monoclinic MgAgAu$_4$ (space group C2/m) by r²SCAN => principal component of the electric field gradient at the magnesium site 0.44 ×10²¹ V/m², asymmetry parameter of the electric field gradient at Mg 0.62, absolute value of eQV_zz/h at the magnesium nucleus 2.10 MHz, maximum magnesium nuclear quadrupole resonance (NQR) frequency 0.591 MHz, principal component of the electric field gradient at the silver site 5.89 ×10²¹ V/m², asymmetry parameter of the electric field gradient at Ag 0.44
trigonal MgSnVF$_6$ (space group P$\bar{3}$1c) by r2SCAN+U => principal component of the electric field gradient at the vanadium site 0.85 ×10²¹ V/m², asymmetry parameter of the electric field gradient at V 0.00, absolute value of eQV_zz/h at the vanadium nucleus 1.07 MHz, maximum vanadium nuclear quadrupole resonance (NQR) frequency 0.230 MHz, principal component of the electric field gradient at the fluorine site -4.88 ×10²¹ V/m², asymmetry parameter of the electric field gradient at F 0.45
rhombohedral NaNdS$_2$ (space group R$\bar{3}$m) by r²SCAN => principal component of the electric field gradient at the sodium site -0.02 ×10²¹ V/m², asymmetry parameter of the electric field gradient at Na 0.00, absolute value of eQV_zz/h at the sodium nucleus 0.050 MHz, maximum sodium nuclear quadrupole resonance (NQR) frequency 0.025 MHz, principal component of the electric field gradient at the sulfur site -0.047 ×10²¹ V/m², asymmetry parameter of the electric field gradient at S 0.00
orthorhombic LiCa$_2$Ge$_3$ (space group Pnnm) by r²SCAN => principal component of the electric field gradient at the lithium site 0.01 ×10²¹ V/m²
monoclinic HfNbS$_4$ (space group C2/m) by r2SCAN+rVV10 => principal component of the electric field gradient at the hafnium site -8.91 ×10²¹ V/m², asymmetry parameter of the electric field gradient at Hf 0.43, absolute value of eQV_zz/h at the hafnium nucleus 726 MHz, maximum hafnium nuclear quadrupole resonance (NQR) frequency 153 MHz, principal component of the electric field gradient at the niobium site -5.16 ×10²¹ V/m², asymmetry parameter of the electric field gradient at Nb 0.46
tetragonal CoNi$_2$ (space group I4$_1$/amd) by r²SCAN => principal component of the electric field gradient at the cobalt site -2.79 ×10²¹ V/m², asymmetry parameter of the electric field gradient at Co 0.69, absolute value of eQV_zz/h at the cobalt nucleus 28.3 MHz, maximum cobalt nuclear quadrupole resonance (NQR) frequency 5.76 MHz
monoclinic KFeZrSe$_3$ (space group P2$_1$/m) by r2SCAN+rVV10 => principal component of the electric field gradient at the zirconium site 1.66 ×10²¹ V/m², asymmetry parameter of the electric field gradient at Zr 0.22, absolute value of eQV_zz/h at the zirconium nucleus 7.08 MHz, maximum zirconium nuclear quadrupole resonance (NQR) frequency 2.10 MHz
monoclinic Na$_3$Pb$_2$NbS$_6$ (space group C2/m) by r²SCAN => principal component of the electric field gradient at the lead site 3.68 ×10²¹ V/m², asymmetry parameter of the electric field gradient at Pb 0.40, principal component of the electric field gradient at the niobium site -2.19 ×10²¹ V/m², asymmetry parameter of the electric field gradient at Nb 0.10, absolute value of eQV_zz/h at the niobium nucleus 16.9 MHz, maximum niobium nuclear quadrupole resonance (NQR) frequency 2.82 MHz
tetragonal Y$_3$Co$_2$Ni (space group P4/mmm) by r²SCAN => principal component of the electric field gradient at the cobalt site 0.71 ×10²¹ V/m², asymmetry parameter of the electric field gradient at Co 0.00, absolute value of eQV_zz/h at the cobalt nucleus 7.17 MHz, maximum cobalt nuclear quadrupole resonance (NQR) frequency 1.54 MHz
orthorhombic BaAg$_3$In$_2$ (space group Cmcm) by r²SCAN => principal component of the electric field gradient at the barium site 3.44 ×10²¹ V/m², asymmetry parameter of the electric field gradient at Ba 0.90, absolute value of eQV_zz/h at the barium nucleus 19.6 MHz, maximum barium nuclear quadrupole resonance (NQR) frequency 11.1 MHz, principal component of the electric field gradient at the indium site 5.02 ×10²¹ V/m², asymmetry parameter of the electric field gradient at In 0.76
IrIn6Sb2 (space group P-62m) by r2SCAN+rVV10 => principal component of the electric field gradient at the antimony site -6.11 ×10²¹ V/m², asymmetry parameter of the electric field gradient at Sb 0.00, absolute value of eQV_zz/h at the antimony nucleus 80.2 MHz, maximum antimony nuclear quadrupole resonance (NQR) frequency 24.1 MHz
tetragonal Y$_4$ZrRh$_3$ (space group I4/mcm) by r²SCAN => principal component of the electric field gradient at the yttrium site -4.01 ×10²¹ V/m², asymmetry parameter of the electric field gradient at Y 0.94, principal component of the electric field gradient at the zirconium site 4.14 ×10²¹ V/m², asymmetry parameter of the electric field gradient at Zr 0.00, absolute value of eQV_zz/h at the zirconium nucleus 17.6 MHz, maximum zirconium nuclear quadrupole resonance (NQR) frequency 5.29 MHz
trigonal Mg$_2$Rh$_3$Ga (space group P$\bar{3}$m1) by r²SCAN => principal component of the electric field gradient at the magnesium site 0.00 ×10²¹ V/m², principal component of the electric field gradient at the gallium site -0.19 ×10²¹ V/m², asymmetry parameter of the electric field gradient at Ga 0.00, absolute value of eQV_zz/h at the gallium nucleus 0.769 MHz, maximum gallium nuclear quadrupole resonance (NQR) frequency 0.384 MHz
rhombohedral Na$_2$LiLaCl$_6$ (space group R3) by r2SCAN+rVV10 => principal component of the electric field gradient at the lithium site 0.009 ×10²¹ V/m², asymmetry parameter of the electric field gradient at Li 0.00, absolute value of eQV_zz/h at the lithium nucleus 0.0086 MHz, maximum lithium nuclear quadrupole resonance (NQR) frequency 0.0043 MHz, principal component of the electric field gradient at the lanthanum site 2.09 ×10²¹ V/m², asymmetry parameter of the electric field gradient at La 0.00
Ti2Ir (space group I4/mmm) by r²SCAN => principal component of the electric field gradient at the titanium site 1.66 ×10²¹ V/m², asymmetry parameter of the electric field gradient at Ti 0.00, absolute value of eQV_zz/h at the titanium nucleus 9.89 MHz, maximum titanium nuclear quadrupole resonance (NQR) frequency 2.12 MHz
rhombohedral SrAu$_6$Ge$_3$ (space group R3) by r²SCAN => principal component of the electric field gradient at the strontium site -2.77 ×10²¹ V/m², asymmetry parameter of the electric field gradient at Sr 0.00, absolute value of eQV_zz/h at the strontium nucleus 20.4 MHz, maximum strontium nuclear quadrupole resonance (NQR) frequency 3.40 MHz
monoclinic Zn$_2$NiTeO$_6$ (space group C2/c) by r2SCAN+U => principal component of the electric field gradient at the zinc site 4.99 ×10²¹ V/m², asymmetry parameter of the electric field gradient at Zn 0.65, absolute value of eQV_zz/h at the zinc nucleus 14.7 MHz, maximum zinc nuclear quadrupole resonance (NQR) frequency 4.12 MHz, principal component of the electric field gradient at the nickel site -0.39 ×10²¹ V/m², asymmetry parameter of the electric field gradient at Ni 0.66
Fe2Pd3Pt2 (space group Cmmm) by r²SCAN => principal component of the electric field gradient at the iron site 1.98 ×10²¹ V/m², asymmetry parameter of the electric field gradient at Fe 0.24
tetragonal BaMg$_2$GaSi (space group I4mm) by r²SCAN => principal component of the electric field gradient at the barium site 7.14 ×10²¹ V/m², asymmetry parameter of the electric field gradient at Ba 0.00, absolute value of eQV_zz/h at the barium nucleus 40.7 MHz, maximum barium nuclear quadrupole resonance (NQR) frequency 20.4 MHz, principal component of the electric field gradient at the magnesium site -0.69 ×10²¹ V/m², asymmetry parameter of the electric field gradient at Mg 0.55
La3Co2Sn7 (space group Cmmm) by r²SCAN => principal component of the electric field gradient at the cobalt site -3.01 ×10²¹ V/m², asymmetry parameter of the electric field gradient at Co 0.01, absolute value of eQV_zz/h at the cobalt nucleus 30.6 MHz, maximum cobalt nuclear quadrupole resonance (NQR) frequency 6.55 MHz
K2LiNpS4 (space group P2/m) by r²SCAN => principal component of the electric field gradient at the lithium site -0.047 ×10²¹ V/m², asymmetry parameter of the electric field gradient at Li 0.58, absolute value of eQV_zz/h at the lithium nucleus 0.045 MHz, maximum lithium nuclear quadrupole resonance (NQR) frequency 0.024 MHz
Y2Rh2Al3 (space group C2/m) by r²SCAN => principal component of the electric field gradient at the yttrium site -8.90 ×10²¹ V/m², asymmetry parameter of the electric field gradient at Y 0.29, principal component of the electric field gradient at the rhodium site 8.01 ×10²¹ V/m², asymmetry parameter of the electric field gradient at Rh 0.67
rhombohedral La$_2$Rh$_2$Zn$_{15}$ (space group R$\bar{3}$m) by r²SCAN => principal component of the electric field gradient at the lanthanum site -1.75 ×10²¹ V/m², asymmetry parameter of the electric field gradient at La 0.00, absolute value of eQV_zz/h at the lanthanum nucleus 8.72 MHz, maximum lanthanum nuclear quadrupole resonance (NQR) frequency 1.87 MHz, principal component of the electric field gradient at the rhodium site 3.05 ×10²¹ V/m², asymmetry parameter of the electric field gradient at Rh 0.00
monoclinic K$_2$Li$_2$PdO$_4$ (space group C2/m) by r²SCAN => principal component of the electric field gradient at the potassium site -3.14 ×10²¹ V/m², asymmetry parameter of the electric field gradient at K 0.08, absolute value of eQV_zz/h at the potassium nucleus 4.58 MHz, maximum potassium nuclear quadrupole resonance (NQR) frequency 2.29 MHz, principal component of the electric field gradient at the lithium site -0.21 ×10²¹ V/m², asymmetry parameter of the electric field gradient at Li 0.10